B3As3N8 in Pm, in the unit cell of B3V3N8 by PBE -> calculated energy gap 1.0 eV
3C-silicon carbide, (001) biaxial strain, ε = -2% by PBE+D3(BJ) -> strain-induced change in total energy 11.73 meV atom⁻¹, average in-plane normal stress (+ tensile, − compressive) -9.278 GPa
ZrPtAs2Cl2 in P2/m by LAK (remark: doubtful) -> density of electronic states g(E) within roughly 0.2 eV on either side of the Fermi level 0.281 states/eV per atom
Sr2MnO4 in I4/mmm by r2SCAN (remark: not the ground state) -> net spin moment 0.4 Bohr magnetons per atom